{"compound": "WMoO5", "space_group": "I4mm", "system": "at 5 GPa", "method": "HSEsol", "calculated bandgap energy [eV]": 0.00}
{"compound": "CaRu2P2", "space_group": "I4/mmm", "method": "r²SCAN", "volume [A^3/atom]": 16.2}
{"compound": "Hg2MgN2", "space_group": "P-3m1, No. 164", "method": "GGA-PBE", "density of states within about 0.2 eV of the Fermi energy [states/eV per atom]": 0.463}
{"compound": "CuIn2SnO6", "space_group": "P-6m2", "system": "-1% biaxial strain in the (0001) plane", "method": "GGA-PBEsol", "calculated bandgap energy [eV]": 0.00}